Task: estimate the r2SCAN result for tin at the coincidence-lattice interface between Ru(0001) and the Ta-terminated (0001) face of WC-type TaN (area per solute 1.01 nm², supercell with 16:13 surface cells, rotation angle 13.9°, in-plane strains in TaN of 2.2% and 2.2%) (remark: not checked against measurements; an idealized interface, with no sites tried inside the TaN; the host has moments that may be an artifact; the conductor would break within itself first).
Answer: free-surface segregation energy from a substitutional site in bulk Ru (negative if bound) (solute on the TaN fracture surface) -2.05 eV

Task: estimate the r2SCAN result for Sb at the (10-11)[1-210] symmetric tilt grain boundary in hcp Ru (one solute atom per 0.66 nm²) (remark: not checked against measurements).
Answer: free-surface segregation energy from a substitutional site in bulk Ru (negative if bound) (solute at its most stable site on either fracture surface) -3.35 eV

Q: What does r2SCAN give for Mn at the coincidence boundary between Ru (0001) and TiN (001) (area per solute 1.01 nm², supercell with 16:11 surface cells, rotation angle 4.3°, in-plane strains in TiN of 3.1% and -0.2%) (remark: not checked against measurements; an idealized interface, with no sites tried inside the TiN)?
A: The free-surface segregation energy from a substitutional site in bulk Ru (negative if bound) (solute on the Ru fracture surface) is -0.68 eV.